Simulation summary

r2SCAN gives RhAl (CsCl prototype), Σ3 (111)[1-10] symmetric tilt grain boundary, Ru on Rh site (most open Rh substitutional site, solute coverage 1/0.61 nm⁻²) (remark: not checked against measurements) an energy change on moving the solute from a substitutional site in bulk RhAl to the segregation site of 0.28 eV.